Calculated properties

| Compound | Symmetry | Case | Functional | Remark | Result |
|---|---|---|---|---|---|
| GaAs5Se6Te3 | P3m1 | -1.5% biaxial strain in the (0001) plane | GW (G0W0 from HSE06) | doubtful: the result may have an error that comes from the set-up or the analysis | computed smallest direct gap 0.936 eV |
| In2AlP2As | P3m1, trigonal | +1.6% biaxial strain parallel to (0001) | DFT-r2SCAN | - | computed smallest direct gap 1.015 eV |
| sodium cadmium tin chloride Na2CdSnCl6 | R3, rhombohedral | - | GW (G0W0 from HSE06) | - | computed smallest direct gap 5.283 eV |
| C28H14Cl2N4 | P-1, triclinic | +0.75% biaxial strain parallel to (001) | CAM-B3LYP | doubtful: the k-mesh, or the interpolation on it, may be too coarse | computed smallest direct gap 1.739 eV |
| Lu6UO12 | R-3 | - | DFT-HSE06 | - | computed smallest direct gap 3.674 eV |
| CH4N2Se | Pmc21 | at 3 GPa | HSE06+D3 | - | computed smallest direct gap 3.778 eV |
| C6H2B2Cl2O4 | P-1, triclinic | P = 2 GPa | HSE06+D3 | - | computed smallest direct gap 4.511 eV |
| barium cadmium bismuth fluoride BaCdBiF | P4/nmm, tetragonal | - | PBE0 | - | computed smallest direct gap 1.547 eV |
| lithium cadmium iodide LiCdI3 | C2/m, monoclinic | - | optB88-vdW | - | computed smallest direct gap 2.245 eV |
| SiGe5N8 | Pm, monoclinic | [001]–[010] shear strain: +1.8% | DFT-HSE06 | - | computed smallest direct gap 4.228 eV; energy relative to the unstrained cell 0.966 meV/atom; shear stress 1.449 GPa |
| CsBrF6 | R-3m, rhombohedral | - | DFT-r2SCAN | - | computed smallest direct gap 4.205 eV |
| Li5HF4 | R-3m, rhombohedral | under biaxial strain of +4.5% in the (0001) plane, other dimensions fixed | DFT-HSE06 | - | computed smallest direct gap 6.827 eV; hole mass (harmonic mean over directions) 1.496 m_e; energy relative to the unstrained cell 14.64 meV/atom; mean in-plane stress, positive in tension 6.426 GPa |